First-principles data

| Formula | Space group | Method | Result |
|---|---|---|---|
| monoclinic Ca3Ce2P6Ti | No. 12 | r²SCAN | hole mass (along a) 0.81 m_e; hole mass (along b) 0.81 m_e; hole mass (normal to the ab plane) 1.3 m_e |
| orthorhombic ZnAlF5·2H2O | No. 74 | r²SCAN | electron density of states mass 0.54 m_e; effective density of conduction states at 300 K 9.8e+18 per cm³; distance to the next conduction band 2.96 eV; hole mass 5.4 m_e; hole density of states mass 11 m_e; effective density of valence states at 300 K 9.5e+20 per cm³ |